The (001) surface of α-cristobalite SiO2 (P43212) (8.8 Å film) was studied in PBE+rVV10L (remark: doubtful: it includes the strain energy of another functional's geometry), where its surface formation energy equals 2.05 J m-2. As measured, SiO2 (phase not stated) has a mean surface energy of 0.287 J/m² (surface free energy in vacuo).